Hf₂V₂S₄TeSe₃, nanosheet
functional: SevenNet-l3i5 (machine-learned potential)
E_mix (reference: HfVS₂Te₂ and HfVS₂Se₂ sheets of the same type): -5.322 meV per atom